1. BiSbSe2Te in R3m, -2% uniaxial strain along [1-100]: PBE+D3(BJ) strain energy E_s 2.188 meV/atom, uniaxial tensile stress (negative in compression) -1.202 GPa
2. W3Se5S, sheet, +1% biaxial strain in its plane: PBE strain energy E_s 2.904 meV/atom, average in-plane stress σ_2D (+ tensile, − compressive) 1.441 N/m
3. β-hafnium molybdate in C2/c, +2% biaxial strain in the (001) plane, other dimensions held: SevenNet-0 (machine-learned potential) strain energy E_s 7.007 meV/atom, average in-plane stress (σ_xx + σ_yy)/2 (tensile > 0) 3.974 GPa
4. MoSe2, sheet, +1% uniaxial strain in its plane, at right angles to a shortest lattice vector: PET-OMAD-S (machine-learned potential) strain energy E_s 1.034 meV/atom, uniaxial stress (tension positive) 1.032 N/m
5. BaCaF4 in R-3m, +1% biaxial strain in the (0001) plane: PBE strain energy E_s 0.674 meV/atom, average in-plane stress (σ_xx + σ_yy)/2 (tensile > 0) 0.906 GPa
6. kalininite (zinc thiochromite), -0.8% biaxial strain in the (001) plane: CHGNet 0.3.0 (machine-learned potential) strain energy E_s 0.838 meV/atom, average in-plane stress (σ_xx + σ_yy)/2 (tensile > 0) -0.958 GPa
7. MnFe2Ni3 in P2/m, +3% biaxial strain in the (001) plane, other dimensions held: MEAM (force field) strain energy E_s 23.25 meV/atom, average in-plane stress (σ_xx + σ_yy)/2 (tensile > 0) 9.908 GPa
8. ordered Ba0.5Sr0.5Hf0.5Ti0.5O3 in Cm, +1% uniaxial strain along [001]: PET-MAD-S 1.6 (machine-learned potential) strain energy E_s 1.050 meV/atom, uniaxial tensile stress (negative in compression) 2.533 GPa